The (11-1) surface of Zn2IBr5 in C2 was studied in r2SCAN meta-GGA (remark: may be polar), where its γ_surf equals 0.2 J/m^2.
Within r2SCAN meta-GGA, the (001) surface of Sr₂Fe₂O₅ in Ima2 (remark: may be polar) is found to have a γ_surf of 1.2 J/m^2.
The (120) surface of wurtzite-derived Zn₃MoN₄ was studied in r2SCAN meta-GGA, where its γ_surf equals 1.1 J/m^2.
Within r2SCAN meta-GGA, the (110) surface of Mg4P6ON12 in I-43m (remark: may be polar) is found to have a γ_surf of 2.3 J/m^2.
Within r2SCAN meta-GGA, the (101) surface of Nb₂H₃ in Fdd2 is found to have a γ_surf of 1.0 J/m^2.
Within r²SCAN+U+rVV10, the (001) surface of WOF₄ in I4/m is found to have a γ_surf of 0.0 J/m^2.
Within r2SCAN meta-GGA, the (110) surface of ScHgPb in F4̄3m is found to have a γ_surf of 0.3 J/m^2.
The (110) surface of chalcopyrite LiInTe₂ in I4̄2d was studied in r²SCAN+rVV10, where its γ_surf equals 0.4 J/m^2.
The (031) surface of Gd₂YH₃O₃ in Imm2 was studied in r2SCAN meta-GGA (remark: may be polar), where its γ_surf equals 1.1 J/m^2.
Within r2SCAN meta-GGA, the (001) surface of D022 TaPt3 in I4/mmm is found to have a γ_surf of 2.1 J/m^2.
The (001) surface of SrSnIr₂O₆ in C2/m was studied in r2SCAN meta-GGA (remark: may be polar), where its γ_surf equals 1.2 J/m^2.
The (031) surface of YTiNbO₆ in P2₁/c was studied in r2SCAN meta-GGA, where its γ_surf equals 1.2 J/m^2.
Within r2SCAN meta-GGA, the (211) surface of Zr3GaN in Pm-3m is found to have a γ_surf of 1.7 J/m^2.
The (001) surface of Pd₂Cu₁₁Zn₇ in P4/mmm was studied in r2SCAN meta-GGA, where its γ_surf equals 1.3 J/m^2.
Within r2SCAN meta-GGA, the (321) surface of Mg5In2Ga in I4/mcm is found to have a γ_surf of 0.6 J/m^2.
Within r²SCAN+rVV10, the (10-10) surface of TlI3 in P-3c1 is found to have a γ_surf of 0.2 J/m^2.